Task: estimate the r2SCAN result for ZnGa8Al5 (I-4).
Answer: volume 18.2 Å³ per atom

Q: What does r2SCAN give for Sc8Fe2Ga (C2/m)?
A: The volume is 21.2 Å³ per atom.

Task: estimate the r2SCAN result for NiAu5Zn4 (P4/mmm).
Answer: volume 15.2 Å³ per atom

Q: What does r2SCAN give for CuAg2Al6 (Immm)?
A: The volume is 17.5 Å³ per atom.